## Fd3̄m PrMg₂(100) on Imma Zn₂SnO₄(001) [spinel (100)]
r2SCAN+rVV10 results
d_min (film–substrate): 1.99 Å
interface dipole potential: 0.01 eV

## Zr(0001) on BiOCl(001) (matlockite structure)
r2SCAN+rVV10 results
remark: this method failed its lab check
work of separation: 1.78 J/m2
work of adhesion W_ad (at most 2γ_metal): 1.78 J/m2
contact angle (CA): 95 °

## P6/mmm NbAu2(11-20) on I-42m Cu2CdSiTe4(001)
r2SCAN+rVV10 results
remark: this method failed a lab check: work of separation
work of separation: 1.48 J/m2

## AlAs/AlAs₁₋ₓPₓ (x = 0.625) on a (001) GaAs substrate
HSE06 with spin–orbit coupling results
CBM of AlAs₀.₃₇₅P₀.₆₂₅ relative to AlAs: -0.279 eV
VBM of AlAs relative to AlAs₀.₃₇₅P₀.₆₂₅: 0.203 eV
theoretical energy gap of AlAs: 1.971 eV
theoretical energy gap of AlAs₀.₃₇₅P₀.₆₂₅: 1.895 eV

## a-ZrO₂ covered by Os₃Tl
r²SCAN results
remark: a learned potential made the glass
work function of the separated electrode: 4.235 eV
unrelaxed work of adhesion: 0.431 J/m2

## P-31m Ta2N(10-10) on R-3m KYS2(10-14)
r2SCAN+rVV10 with HSE06 band edges results
remark: this method failed a lab check: a barrier's change between two metals on one substrate
E_c − E_F at the interface: 0.57 eV
E_F − E_v at the interface: 2.68 eV

## AuIn2 on GaN(000-1)
r²SCAN results
interfacial energy σ: 1.53 J/m2

## Pd(001) on ZrO2(101) (tetragonal zirconia structure)
r2SCAN+rVV10 with HSE06 band edges results
E_c − E_F at the interface: 2.24 eV

## C2/m Ni₃Sn₄(001)/Pm3̄m Mg₃NF₃(100) interface
r2SCAN+rVV10 with HSE06 band edges results
remark: this method failed a lab check: a barrier's change between two metals on one substrate
E_c − E_F at the interface: 2.53 eV
E_F − E_v at the interface: 2.95 eV

## substitutional Ge on the Ga site at the As-terminated Al(001)/GaAs(001) interface, 1.56 x 10^14 cm^-2
HSE06 results
remark: an idealized interface; the same calculation in r2SCAN failed its lab check on Si and Ge
n-type Schottky barrier Φ_Bn: 0.17 eV
p-type SBH: 1.18 eV

## Al₃Sc(111)/SrO-terminated SrTiO₃(001)
r2SCAN+rVV10 with HSE06 band edges results
E_c − E_F at the interface: 0.22 eV

## ZrSi₂/H-terminated diamond(110) interface
r2SCAN with HSE06 band edges results
remark: this method failed its lab check
E_c − E_F at the interface: 4.23 eV
E_F − E_v at the interface: 1.07 eV